Q: What does DD-RSH-CAM give for a substitutional Bi impurity at the Sc site (Bi_Sc) in cubic scandium(III) oxide (8a site, CN = 6 (O), d_avg = 2.12 Å)?
A: The nearest-neighbour Bi–O distance, charge state +2 is 2.07 angstrom, the off-center displacement of Bi (charge state +2) is 0.00 angstrom, the nearest-neighbour Bi–O distance, charge state 0 is 2.30 angstrom, the off-center displacement of Bi (charge state 0) is 0.01 angstrom, the nearest-neighbour Bi–O distance, charge state -2 is 2.28 angstrom and the off-center displacement of Bi (charge state -2) is 0.62 angstrom.